Simulation summary

At the r²SCAN level, the Si-H pair (Si_{Ga}–H_{i}) in Ga1 N1 (most stable configuration of each charge state) (remark: the pair may not be bound; not checked against measurements) shows a lowest diagonal component of the elastic dipole tensor in its principal axes, for charge state +2 and a Fermi level at the valence band edge (positive if it swells the crystal) of 1.7 eV, a second-largest principal value of the elastic dipole tensor Pij at q = +2 with the Fermi level at the valence band edge (positive sign for expansion) of 4.2 eV and a highest principal component of the elastic dipole tensor, P_max (charge state +2, Fermi level at the valence band maximum, positive for expansion of the host) of 5.9 eV.

At the r²SCAN level, a vacancy of Si next to interstitial Cl in diamond cubic Si in Fd-3m (in its lowest form at each charge) shows a lowest diagonal component of the elastic dipole tensor in its principal axes, for charge state +2 and a Fermi level at the valence band edge (positive if it swells the crystal) of 4.6 eV, a second-largest principal value of the elastic dipole tensor Pij at q = +2 with the Fermi level at the valence band edge (positive sign for expansion) of 7.6 eV and a highest principal component of the elastic dipole tensor, P_max (charge state +2, Fermi level at the valence band maximum, positive for expansion of the host) of 8.3 eV.